## Nb3ZrC3 (R3m, rhombohedral), Ti substitutional on Zr, 1 in 4
DFT-PBEsol results
electronic DOS in a window of about ±0.4 eV centered on the Fermi energy: 0.548 states/eV per atom

## Pd4ScAs2 (P4_2/mnm, tetragonal), Pb substitutional on As, 1 in 8
hybrid DFT (HSE06) results
electronic DOS in a window of about ±0.4 eV centered on the Fermi energy: 0.418 states/eV per atom

## Cu2FeAlO4 (P-3m1), (10-10) surface, 9.8 Å film
DFT (r2SCAN) results
ionisation energy: 4.96 eV

## RhPt3In, (001) film, about 8 Å thick ({110} on the underlying tetragonal axes), with Cd for the outermost In
rev-vdW-DF2 results
theoretical band gap: 0.00 eV